LAK on r²SCAN geometries predicts that an O atom (bonded to 2 In and 2 Zn; 3.23 Å from the defect) at an O vacancy holding two H (charge 0; as two H on metals; the missing O was bonded to 3 Zn; nearest metals Zn at 1.6 Å, Zn at 2.1 Å, Zn at 2.3 Å, Zn at 3.1 Å and In at 3.7 Å) in amorphous InGaZnO4 (cooled at 270 K/ps) (remark: such values missed their lab check; a learned potential made the glass) has a ¹⁷O quadrupolar coupling constant C_Q of -1.63 MHz. optB88-vdW//rev-vdW-DF2 predicts that the reaction Ru(acac)* → Ru(CH3C(O)CHC(CH2)O)* + H* on Ru(10-15) (acac: acetylacetonate) (remark: the same calculation in rev-vdW-DF2 missed its lab check) has an activation energy from the adsorbed reactant of 0.47 eV. RPBE + a Boltzmann size-effect model predicts that cubic Cu2HfIn (space group Fm-3m) (single-crystalline, specularity parameter p = 0, average over crystal orientations) (remark: not checked against measurements; its bulk resistivity comes from a calculation that missed its lab check) has a 295 K resistivity of a square nanowire, 5 nm × 5 nm cross-section of 39.1 uOhm cm, a 295 K resistivity of a square nanowire, 10 nm × 10 nm cross-section of 26.0 uOhm cm, a 295 K resistivity of a square nanowire, 20 nm × 20 nm cross-section of 19.5 uOhm cm and a 295 K resistivity of a square nanowire, 50 nm × 50 nm cross-section of 15.8 uOhm cm. HSE06 predicts that the Zn_i defect in sellaite (MgF2) (Δμi = 0 for all elements, relative to the elemental phases) (remark: a lower state may be missing; not checked against measurements) has an E_f(q = 0, EF = E_VBM) of 6.00 eV. vdW-DF2 gives Hf(OEt)4 adsorbed on bare β-Mo2N(001) (coverage 0.69 per nm², intact) (remark: the surface is metastable, as it has a lower form) a shortest bond length between an O atom of the adsorbate and an Mo atom of the surface of 2.22 Å. r2SCAN gives amorphous Ga-Zn-O (Ga:Zn = 1:5) containing one interstitial O2 molecule (site: beside a void, species at charge 0: triplet O2, metal bonds: Zn at 2.49 Å for one O, none for the other O) (remark: a learned potential made the glass; not checked against measurements, and a related check on crystals missed; one site in one model) a (0/2−) transition level below the conduction band of 0.23 eV, a (0/1−) acceptor level below the conduction band of 0.27 eV and a (1−/2−) double acceptor level below the conduction band of 0.19 eV. r²SCAN+rVV10//rev-vdW-DF2 gives the cubic PdAl (110) surface (space group P2_13) (outer planes as cut: AlPd/Pd/Pd/AlPd at depths of 0.0/0.7/1.0/1.7 Å) (remark: not checked against measurements) a specific surface energy (at mid-range chemical potentials) of 2.21 J/m2. transition-state theory on PBE0-D3(BJ) predicts that the gas-phase reaction Se(OMe)2 + NH3 → Se(NH2)(OMe) + MeOH (remark: not checked against measurements; the barrier from the reactants' complex may be much higher) has a log10 of the pseudo-first-order rate coefficient (s⁻¹) at 200 °C under 100 Pa of the co-reactant of -11.3, a log10 of the pseudo-first-order rate coefficient (s⁻¹) at 300 °C under 100 Pa of the co-reactant of -8.9 and a log10 of the pseudo-first-order rate coefficient (s⁻¹) at 400 °C under 100 Pa of the co-reactant of -7.2. r2SCAN predicts that Ag migration by the vacancy mechanism in TaN (space group P-6m2) (on Ta's site, paired with a vacancy of Ta) has a Bader charge of Ag in the lowest-energy configuration of 0.35 e, a m_Ag, lowest-energy state of 0.0 μB, a defect relaxation volume in the ground state of -2.0 Å³, a shortest Ag-N distance in the lowest-energy state of 2.34 Å and a shortest Ag-Ta distance in the lowest-energy state of 2.81 Å. scalar-relativistic CCSD(T) predicts that an isolated pair of neutral F and Ir atoms (lowest electronic state found, head-on collision, by centre-of-mass energy) (remark: not checked against measurements) has a minimum interatomic separation R_min in a collision at 1000 eV of 0.503 Å and a minimum interatomic separation R_min in a collision at 3000 eV of 0.3432 Å. r²SCAN-D4//ωB97X-D3(BJ) predicts that gaseous (SiF3)2O (name: hexafluorodisiloxane) (remark: this method's mean absolute error is over its lab check's limit) has an IP_vert of 13.45 eV. r²SCAN-D4//PBE0-D3(BJ) gives the gas-phase reaction ZnH(NMe2) → ZnH2 + MeN=CH2 (remark: not checked against measurements) a ΔrH(298 K) of 112.3 kJ/mol. r2SCAN gives oxygen interstitial (O_i) in amorphous In-Ga oxide with In:Ga = 2:1 (charge 0, as a peroxide ion, with O bonded to Ga at 1.96 Å, Ga at 2.23 Å, and O bonded to Ga at 1.96 Å, In at 2.28 Å) (remark: a learned potential made the glass) a bond distance R_O–O of 1.465 Å, a harmonic wavenumber of the highest localised defect vibration (host immobilised) of 885 1/cm and a mean q_Bader of that O of -0.73 e. r²SCAN+rVV10//rev-vdW-DF2 predicts that Al(Me-amd)(CH3)2 surface species on Al/Co-terminated CoAl(110) (Me-amd: N,N'-dimethylacetamidinate) (remark: the same calculation in rev-vdW-DF2 missed its lab check; a bond is so stretched that an adsorbate may be little more than its pieces; the slab's lower magnetic state isn't used) has an adsorption energy (negative values indicate binding) of -2.34 eV and an energy of formation from Al(s), CH4(g), NH3(g) and H2(g) of 2.91 eV. ωB97M-V//ωB97X-D3(BJ) gives the gas-phase electron-impact dissociative ionization RhH2Cl + e⁻ → Cl⁺ + RhH2 + 2e⁻ (remark: not checked against measurements; a species has a lower, rearranged form) a thermodynamic threshold energy at 0 K of 16.07 eV. r2SCAN gives orthorhombic V3GeN (space group Cmcm) (r²SCAN geometry, a < c < b setting) (remark: a lower, magnetic state may exist) a specific Sharvin conductance, (001) plane of 0.637 ×10¹⁵ S/m², a specific Sharvin conductance, (100) plane of 0.600 ×10¹⁵ S/m², a specific Sharvin conductance, (010) plane of 0.547 ×10¹⁵ S/m², a specific Sharvin conductance, (110) plane of 0.601 ×10¹⁵ S/m², a specific Sharvin conductance, (101) plane of 0.641 ×10¹⁵ S/m² and a specific Sharvin conductance, (011) plane of 0.656 ×10¹⁵ S/m². r²SCAN+rVV10//rev-vdW-DF2 predicts that the elementary step acac* + CH3OH* -> Hacac* + CH3O* on the Ni(111) surface (Hacac: acetylacetone (enol), acac: acetylacetonate) (remark: not checked against measurements) has an energy of reaction with all species adsorbed separately of -0.11 eV. PBEsol gives Ruddlesden-Popper Sr3Hf2O7 (space group Cmc2_1) (remark: not checked against measurements) an εs (at 0 K) of 25.0. RPBE//r²SCAN+rVV10 predicts that the reaction ZrCl4 → ZrCl3* + Cl* (dissociative adsorption) on bare TiN(100) surface (periodic surface cell, 1.16 nm²) (remark: not checked against measurements; its electronic state is in doubt) has an E_ads before reaction (negative = bound) of -1.54 eV and a reaction energy from separated reactants to product of -0.32 eV. r²SCAN+rVV10 gives a C atom (bonded to 3 H and C; one of 4 alike) of intact adsorbed SiH3(NiPr2) on Cu(111) (clean surface) (adsorption density 1.14 nm⁻²) (remark: at best metastable, as a reacted form is lower) a distance from C to its nearest bonded H neighbour of 1.09 Å, a largest bond length d(C–H) of 1.10 Å, an internuclear distance of the carbon-carbon bond of 1.52 Å and a z coordinate relative to the highest non-hydrogen atom of the slab without adsorbate of 3.3 Å. rev-vdW-DF2 predicts that Al(C2H5) adsorbed on Al/Ir-terminated IrAl(110) has a closest Al(ads)–Ir(surf) contact of 2.47 Å, a shortest adsorbate-surface Al-Al bond length of 2.90 Å, an intramolecular Al–C bond length of the adsorbed species of 1.96 Å, an intramolecular C–H bond length of the adsorbed species of 1.10 Å and a C–C bond distance in the adsorbate of 1.54 Å. rev-vdW-DF2//PBE0-D3(BJ) gives the gas-phase reaction CH2CCHCCH → CH2CCCCH + H a heat of reaction, ΔH, at 298 K of 328.5 kJ/mol. r²SCAN+rVV10 predicts that a freestanding (111) membrane of 5 cation layers taken from the rhombohedral R3 polymorph of HfO2 (indexed on a 5.1 × 5.1 × 5.1 Å cell, at -1.5% biaxial strain, bare, faces named by its polarization as cut) (remark: not checked against measurements) has an E_rel of the parent bulk at equal strain (ref. unstrained bulk m-phase, P21/c) of 207.9 meV per cation. rev-vdW-DF2 gives the band of the antisymmetric deformation of CH3 bonded to C (mixed with the scissor of CH2 bonded to two C; 2 modes per cell) at the reacting site after the step O-H* + Si(nPr)Cl3 → O-Si(nPr)Cl2* + HCl on α-cristobalite SiO2(101) with 4.9 single silanols per nm² (1.6 nm² cell) (remark: such values missed their lab check in r2SCAN+rVV10; the product may have lower forms) a harmonic band position averaged over modes with intensities as weights of 1448 1/cm. HSE06 predicts that the Ag_Al defect in α-Al2O3 (most stable configuration of each charge state) (remark: not checked against measurements) has a change in defect formation energy at -1.5% volumetric strain under hydrostatic deformation, charge state -2, Fermi level at the VBM of 366 meV, a change in defect formation energy at +1.5% volumetric strain under hydrostatic deformation, charge state -2, Fermi level at the VBM of -361 meV, a change in defect formation energy at -2% biaxial strain in the (001) plane for charge state -2, with the Fermi level at the VBM of 788 meV, a change in defect formation energy at +2% biaxial strain in the (001) plane for charge state -2, with the Fermi level at the VBM of -1201 meV, a strain-induced shift in formation energy for the lowest-energy defect orientation, uniaxial stress along [100], -1% strain, q = -2, EF = E_VBM of 132 meV and a strain-induced shift in formation energy for the lowest-energy defect orientation, uniaxial stress along [100], +1% strain, q = -2, EF = E_VBM of -217 meV. HSE06 + one-dimensional multiphonon theory gives the Sn_Si defect in β-Si3N4 (space group P6_3/m) (M_tot = 0 μ_B at q = 0, M_tot = 1 μ_B at q = -1) (remark: one charge is never the lowest (negative U); near or past the s-wave limit, so it only shows fast capture; such values missed their lab check badly, and real capture can be far faster) an electron capture cross-section σn at 300 K via direct multiphonon emission, defect charge q = 0 before capture of 2.2e-15 cm², an electron capture cross-section σn at 150 K via direct multiphonon emission, defect charge q = 0 before capture of 5.5e-16 cm², an electron capture cross-section σn at 450 K via direct multiphonon emission, defect charge q = 0 before capture of 3.8e-15 cm², an electron capture coefficient Cn at 300 K by direct multiphonon capture, initial charge state 0 of 3e-08 cm³/s and an activation energy of the electron capture cross-section near 300 K, charge state 0 of 0.04 eV. LC-ωPBE-D3(BJ)/SMD//B3LYP-D4 with no outer waters predicts that the aqueous equilibrium [Ru(H2O)6]³⁺ + C3H6NO2⁻ ⇌ [Ru(C3H6NO2)(H2O)4]²⁺ + 2 H2O (ligand, in any protonation state: β-alaninate) (remark: the same calculation in ωB97M-V/SMD missed its lab check; the method's mean absolute error on like measurements is 8.8 log units) has a log stability constant (log₁₀ K) at 25 °C of 30.8. HSE06 predicts that wurtzite AlN doped with La (25% of all cation sites), with the dopants restricted to alternating c-planes (unstrained Al36La12N48 supercell) (remark: the same calculation in r2SCAN+rVV10 missed its lab check) has an εxx^∞ (x ⊥ c) of 5.47 and an ε∞,∥ of 5.13. PBEsol on HSE06 geometries predicts that a Si dangling bond (backed by three Si) (charge -1; 0.5 Å into the Si from the Si/SiO2 interface at the channel's upper face; nearest its centre are Si at 0.0 Å, Si at 2.3 Å and Si at 2.3 Å) in a stack of HfO2/nitrided-SiO2 gate stack on Si(001) (remark: atoms' shifts narrowly missed their lab check; one small model of the interface) has a defect-induced initial-state Si 2p CLS of a single atom at 0.0 Å from the centre of the defect of -0.34 eV, a defect-induced chemical shift of the silicon 2p binding energy (initial state, one atom, 3rd highest value among 3 environments at 2.3 Å from the defect centre) of -0.84 eV, a defect-induced chemical shift of the silicon 2p binding energy (initial state, one atom, 2nd highest value among 3 environments at 2.3 Å from the defect centre) of -0.29 eV, a defect-induced Si 2p XPS binding energy shift in the initial-state approximation for the one atom of the highest-valued of 3 types located 2.3 Å from the center of the defect of 0.09 eV, a defect-induced initial-state Si 2p CLS of a single atom at 2.5 Å from the centre of the defect of -0.77 eV and a defect-induced initial-state O 1s CLS of a single atom at 2.8 Å from the centre of the defect of -1.23 eV. rev-vdW-DF2 gives atomic F adlayer on W(110) (cell cross-section 1.14 nm^2) (remark: may be far too high, as forms that rebuild the surface were set aside) a work function at a coverage of 22.8 per nm² of 7.69 eV and a Δq_Bader per adsorbate (mean, negative for electron gain) at 22.8 nm⁻² of -0.58 e. PW6B95-D3(BJ)//ωB97X-D3(BJ) predicts that gaseous Mo(CH3)Cl3 (remark: the singlet is spin-contaminated, so the true gap may be twice this) has an ES − ET of 35.1 kJ/mol. harmonic transition-state theory on RPBE//rev-vdW-DF2 gives CH(ads) → C(ads) + H(ads) on RhAl(110) with Al/Rh termination a log10 of the forward rate constant in s⁻¹ at 200 °C of -2.8, a log10 of the forward rate constant in s⁻¹ at 300 °C of 0.0, a log10 of the forward rate constant in s⁻¹ at 400 °C of 2.0 and a log10(k_rev/s⁻¹) at 300 °C, per site at unit coverages of 5.7.